First-principles data

amorphous 1:3:6 indium-gallium-zinc oxide, O atom (neighbours Ga at 1.84 Å (which has 4 O), Zn at 1.93 Å (4 O), Zn at 1.97 Å (4 O), Zn at 2.39 Å (5 O)), defect-free quenched configuration #1, spectral broadening 1 eV, measured ZnO peak used as the energy calibration standard
functional: r2SCAN with a full core hole
remark: such values missed their lab check; a learned potential made the glass
E_onset (O K-edge, σ = 0.25 Mb): 532.55 eV
O K-edge XAS centroid (528–548 eV): 538.51 eV
energy of the 1st of 2 peaks in the oxygen K-edge X-ray absorption spectrum: 534.7 eV
O K-edge XAS peak position (peak 2 of 2): 538.0 eV

ZnS in F-43m, glide on (111) with slip vector 1/2[1-10], shuffle set, 2% biaxial compressive strain in the slip plane
functional: PBEsol on r2SCAN geometries
remark: not checked against measurements
unstable stacking fault energy γ_usf with relaxation only normal to the slip plane: 894 mJ/m²

Ru7Sc4Ge6 in Im-3m, r2SCAN-optimized geometry
functional: LAK + Boltzmann transport with a constant mean free path
remark: not checked against measurements
transverse Lorentz-force magnetoresistance Δρ/ρ (mean over three axes, B × MFP = 100 T nm): 3.9 %
transverse Lorentz-force magnetoresistance Δρ/ρ (mean over three axes, B × MFP = 1000 T nm): 85 %
orbital LMR at B × MFP = 100 T nm (mean of three axes): 2.2 %
orbital LMR at B × MFP = 1000 T nm (mean of three axes): 24 %

amorphous SiO2 with 4.1 OH/nm², (ethylcyclopentadienyl)(pyrrolyl)ruthenium adsorbed on a full inhibitor layer of acetic acid (bound by AcOH + OH* → C2H3O2* + H2O; 3.4 per nm²), less one molecule per cell,, surface cell area 1.45 nm²
functional: transition-state theory on rev-vdW-DF2//r2SCAN+rVV10
remark: not checked against measurements; one patch of a glass that a learned potential made; the slab has a lower form; with estimated vibrations
activation energy for molecular desorption from the Arrhenius equation at 250 °C: 0.91 eV
lg(k_des/s⁻¹), molecular desorption, T = 150 °C: 7.1
lg(k_des/s⁻¹), molecular desorption, T = 250 °C: 9.2
lg(k_des/s⁻¹), molecular desorption, T = 350 °C: 10.6